Calculated properties

monoclinic HfO2, Ba-H pair (Ba_Hf–H_i), charge -1, atom: O with 2 Hf at 1.94 to 2.05 Å and 1 Ba at 2.38 Å, 2.4 Å from the defect / DFT (r2SCAN) / ground-state Bader charge of O -1.28 e / Bader charge difference Δq of O (defective minus pristine crystal) 0.01 e